Formula & Symmetry & Method & Calculated optical absorption onset relative to E$_{g}$ [eV] & Photon energy hν at the 10 per micron onset of direct absorption [eV] & Direct absorption coefficient at 589 nm [per μm] & η$_{max}$ of an ideal 0.5 μm thick solar cell (direct transitions only) [%] \\
\hline
Ce$_{2}$PbRb$_{2}$S$_{6}$ & C2/m & r2SCAN+rVV10 shifted to the HSE06 gap & 0.19 & 2.59 & 1.8 & 18.2 \\